manganese gallium selenide (I-42m); Boltzmann equation in the hybrid HSE06; share of the lattice thermal conductivity that is tunnelling between modes at 300 K by the Boltzmann equation in HSE06: 1.00 %; mean width of the phonons, as a share of their frequency, at 300 K by the Boltzmann equation in HSE06: 0.82 %
Gd<sub>2</sub>ZrO<sub>5</sub> (C2/c); r²SCAN (remark: without LO-TO splitting); top optical phonon: 726 cm⁻¹
Pr<sub>2</sub>MgFeO<sub>6</sub> (C2/m); r²SCAN; bulk modulus: 155 GPa
ZrTe<sub>4</sub> (P4/mcc); r²SCAN; energy of formation: -0.7 eV per atom